HSE predicts that B<sub>12</sub>Y (#225) has a formation energy per atom of -0.2 eV per atom.

HSE gives Ge<sub>2</sub>Mn<sub>3</sub>Pb (#191) (remark: doubtful: it includes the strain energy of another functional's geometry) a formation energy per atom of 0.3 eV per atom.

HSE gives Pb3Sn2CdS6 (C2/m) a formation energy per atom of -0.5 eV per atom.

GGA-PBEsol gives Au<sub>2</sub>Pd (#63) a formation energy per atom of -0.1 eV per atom.

r²SCAN predicts that Co<sub>7</sub>Cu (#225) has a formation energy per atom of 0.0 eV per atom.

vdW-DF-cx predicts that CuNi<sub>6</sub>Pt (#123) (remark: doubtful: it includes the strain energy of another functional's geometry) has a formation energy per atom of 0.0 eV per atom.

RPA@r²SCAN predicts that CdSiH6 (R-3) has a formation energy per atom of 0.3 eV per atom.

RPA@r²SCAN predicts that ScCu2Zn (Fm-3m) (remark: doubtful: it includes the strain energy of another functional's geometry) has a formation energy per atom of -0.3 eV per atom.

MACE-MPA-0 (machine-learned potential) predicts that Cs3In3As2 (R-3m) has a formation energy per atom of -0.2 eV per atom.

revTPSS predicts that Pd<sub>3</sub>Sn (#194) has a formation energy per atom of -0.6 eV per atom.

mBEEF predicts that Pt<sub>2</sub>Ta<sub>3</sub>TiW<sub>2</sub> (#107) has a formation energy per atom of -0.4 eV per atom.

r²SCAN+D3(BJ) predicts that HfSe<sub>6</sub>Sn<sub>2</sub> (#12) has a formation energy per atom of -0.8 eV per atom.

PET-OMAD-S (machine-learned potential) gives In<sub>2</sub>Mg<sub>3</sub>Sn<sub>3</sub> (#71) a formation energy per atom of -0.1 eV per atom.

LDA gives HgPbS<sub>2</sub> (#156) (remark: doubtful: it includes the strain energy of another functional's geometry) a formation energy per atom of -0.4 eV per atom.

HSE06+D3(BJ) gives Hf3SSe3Te2 (P3m1) (remark: doubtful: it includes the strain energy of another functional's geometry) a formation energy per atom of -1.4 eV per atom.

PET-OMat-S (machine-learned potential) gives Mo2CoNiSi2 (F-43m) a formation energy per atom of -0.1 eV per atom.

r²SCAN gives RhRuZr<sub>6</sub> (#139) a formation energy per atom of -0.4 eV per atom.

GGA-PBEsol gives Ag<sub>3</sub>W (#221) a formation energy per atom of 1.0 eV per atom.

GGA-PBEsol gives Mg<sub>2</sub>O<sub>7</sub>Sb<sub>2</sub> (#2) a formation energy per atom of -2.0 eV per atom.

r²SCAN gives F<sub>6</sub>Li<sub>2</sub>Sn (#146) a formation energy per atom of -3.0 eV per atom.

LDA predicts that BrI<sub>11</sub>Pb<sub>4</sub>Sr<sub>2</sub> (#6) (remark: doubtful: it includes the strain energy of another functional's geometry) has a formation energy per atom of -1.3 eV per atom.

r²SCAN gives Cu2Au3Sn (Cmmm) a formation energy per atom of 0.0 eV per atom.

GGA-PBEsol gives AgCu<sub>2</sub>Sn<sub>4</sub> (#12) a formation energy per atom of 0.0 eV per atom.

revTPSS predicts that BeKP (#194) has a formation energy per atom of -0.4 eV per atom.